First-principles data

[r2SCAN meta-GGA] Mg5Pd2ZnIn2 in P4/mbm: average Bader charge of Mg = 1.44 e, average Bader charge of Pd = -2.22 e, average Bader charge of Zn = -1.71 e, average Bader charge of In = -0.52 e
[r2SCAN+rVV10] CsAgCu₂Br₄ in I222: average Bader charge of Cs = 0.84 e, average Bader charge of Ag = 0.48 e, average Bader charge of Cu = 0.45 e, average Bader charge of Br = -0.55 e
[r2SCAN+rVV10] C₄H₈I₂N₄Zn in P2₁/c: average Bader charge of Zn = 1.03 e, average Bader charge of C = 0.54 e, average Bader charge of N = -0.85 e, average Bader charge of H = 0.16 e, average Bader charge of I = -0.56 e
[r2SCAN meta-GGA] Ir₂CrGe in I4/mmm: average Bader charge of Ir = -0.78 e, average Bader charge of Cr = 1.08 e, average Bader charge of Ge = 0.49 e
[r2SCAN meta-GGA] Sr2PdPtGa4 in Amm2: average Bader charge of Sr = 1.37 e, average Bader charge of Pd = -1.11 e, average Bader charge of Pt = -1.52 e, average Bader charge of Ga = -0.03 e
[r2SCAN meta-GGA] Sc₂ZrN in Immm: average Bader charge of Sc = 1.25 e, average Bader charge of Zr = -0.40 e, average Bader charge of N = -2.10 e
[r2SCAN meta-GGA] Y2MnCo3 in P63/mmc: average Bader charge of Y = 1.42 e, average Bader charge of Mn = -0.28 e, average Bader charge of Co = -0.86 e
[r2SCAN meta-GGA] RuSbAs in P2₁/c: average Bader charge of Ru = -0.19 e, average Bader charge of Sb = 0.40 e, average Bader charge of As = -0.21 e
[r2SCAN meta-GGA] Cu₂ZrGe in Cmcm: average Bader charge of Cu = -0.42 e, average Bader charge of Zr = 1.60 e, average Bader charge of Ge = -0.76 e
[r2SCAN meta-GGA] Fr₃AlF₆ in Fm3̄m: average Bader charge of Fr = 0.93 e, average Bader charge of Al = 2.63 e, average Bader charge of F = -0.91 e
[r2SCAN meta-GGA] LaCo₄Sn₆ in I4̄2m: average Bader charge of La = 1.40 e, average Bader charge of Co = -0.42 e, average Bader charge of Sn = 0.04 e
[r2SCAN+rVV10] Ba2TeBr2 in P-3m1: average Bader charge of Ba = 1.50 e, average Bader charge of Te = -1.41 e, average Bader charge of Br = -0.80 e
[r2SCAN meta-GGA] TiNi₄Zn₃ in Pmma: average Bader charge of Ti = 1.40 e, average Bader charge of Ni = -0.46 e, average Bader charge of Zn = 0.15 e
[r2SCAN+rVV10] C₁₄H₂₄LiP in P1̄: average Bader charge of Li = 0.87 e, average Bader charge of C = -0.27 e, average Bader charge of P = 2.51 e, average Bader charge of H = 0.02 e
[r2SCAN meta-GGA] VFe14Ge in Cmmm: average Bader charge of V = 0.87 e, average Bader charge of Fe = -0.02 e, average Bader charge of Ge = -0.54 e
[r2SCAN meta-GGA] ScZr3Ru4 in Pmmm: average Bader charge of Sc = 1.54 e, average Bader charge of Zr = 1.55 e, average Bader charge of Ru = -1.55 e
[r2SCAN meta-GGA] Sc₄SbSe₂ in Cmcm: average Bader charge of Sc = 1.34 e, average Bader charge of Sb = -1.96 e, average Bader charge of Se = -1.71 e
[r2SCAN meta-GGA] In2Ga3 in R-3m: average Bader charge of In = 0.14 e, average Bader charge of Ga = -0.09 e
[r2SCAN+rVV10] Zn₄TeSe₃ in P4̄3m: average Bader charge of Zn = 0.77 e, average Bader charge of Te = -0.59 e, average Bader charge of Se = -0.83 e
[r2SCAN meta-GGA] V3W3Cr2 in Immm: average Bader charge of V = 0.70 e, average Bader charge of W = -0.71 e, average Bader charge of Cr = 0.01 e
[r2SCAN meta-GGA] Na₂HP₃O₉ in P1̄: average Bader charge of Na = 0.90 e, average Bader charge of H = 0.68 e, average Bader charge of P = 3.87 e, average Bader charge of O = -1.56 e
[r2SCAN+rVV10] Sr₂CaAl₂Sb₄ in C2/m: average Bader charge of Sr = 1.43 e, average Bader charge of Ca = 1.40 e, average Bader charge of Al = 1.61 e, average Bader charge of Sb = -1.87 e
[r2SCAN meta-GGA] Na₂Ti(BO₃)₂ in C2/m: average Bader charge of Na = 0.90 e, average Bader charge of Ti = 2.42 e, average Bader charge of B = 2.41 e, average Bader charge of O = -1.51 e
[r2SCAN+rVV10] C₁₀H₁₁ClO₄S in P2₁: average Bader charge of C = 0.12 e, average Bader charge of H = 0.09 e, average Bader charge of O = -1.29 e, average Bader charge of S = 3.23 e, average Bader charge of Cl = -0.27 e